DFT results

crystal, symmetry, method, sulfur 3p occupation number per atom, S 3p-band center vs. VBM (occupied states) [eV]
orthorhombic AgSCN, Pnnm, r²SCAN, 4.3, -3.72